Within PBEsol, Ta2MoN3 (space group P-62c) is found to have a bulk elastic modulus of 322 GPa.

Within rev-vdW-DF2, AlGeSe (space group R-3m) is found to have a bulk elastic modulus of 35 GPa.

ZnInGaSe4 (space group I-4) was studied in PBEsol, where its bulk elastic modulus equals 39 GPa.

Within PBEsol, TiTa2Si6 (space group C222) is found to have a bulk elastic modulus of 183 GPa.

La4Al2O (space group I4/mmm) was studied in SevenNet-0 (machine-learned potential), where its bulk elastic modulus equals 57 GPa.

PtRh2Zn (space group Cmmm) was studied in r²SCAN, where its bulk elastic modulus equals 235 GPa.

Within PET-OMAD-S (machine-learned potential), La2Pd2GaAs (space group P-6m2) is found to have a bulk elastic modulus of 81 GPa.

Within PBEsol, Ca2NiAuN (space group P4/mmm) is found to have a bulk elastic modulus of 86 GPa.

ZrReSn2S8 (space group C2/m) was studied in PET-MAD-S 1.6 (machine-learned potential), where its bulk elastic modulus equals 42 GPa.

Within PBEsol, Sc2MnRu2Sn (space group P-3m1) is found to have a bulk elastic modulus of 147 GPa.

In5GaAs2Bi4 (space group C2) was studied in PET-OMAD-S (machine-learned potential), where its bulk elastic modulus equals 40 GPa.

BiAlS3 (space group P21/m) was studied in PET-OMAD-S (machine-learned potential), where its bulk elastic modulus equals 39 GPa.

Co5Al3 (space group Im-3m) was studied in MACE-MPA-0 (machine-learned potential), where its bulk elastic modulus equals 181 GPa.

Within PBEsol, GaAl2PBi2 (space group Imm2) is found to have a bulk elastic modulus of 52 GPa.

NbPtGe (space group P21/m) was studied in PBEsol, where its bulk elastic modulus equals 195 GPa.

Ti3Mo5 (space group P4mm) was studied in PBEsol, where its bulk elastic modulus equals 196 GPa.

Within PET-OMAD-S+D3(BJ) (machine-learned potential), SrAg2Te2 (space group I4/mmm) is found to have a bulk elastic modulus of 62 GPa.

Within MACE-MPA-0+D3(BJ) (machine-learned potential), GaZn2SbSO5 (space group P1) is found to have a bulk elastic modulus of 127 GPa.

Within PBEsol, Rb2InBiCl6 (space group R3) is found to have a bulk elastic modulus of 17 GPa.

LaRhPb3 (space group I4mm) was studied in PBEsol, where its bulk elastic modulus equals 70 GPa.

Within PET-OMat-S (machine-learned potential), LiNi7 (space group Fm-3m) is found to have a bulk elastic modulus of 171 GPa.

Within PBEsol, InGaSe2 (space group Pmn21) is found to have a bulk elastic modulus of 34 GPa.

B4P2AsSb (space group R3m) was studied in GFN1-xTB (tight binding), where its bulk elastic modulus equals 151 GPa.

Within SevenNet-l3i5 (machine-learned potential), HfV3CN3 (space group Amm2) is found to have a bulk elastic modulus of 265 GPa.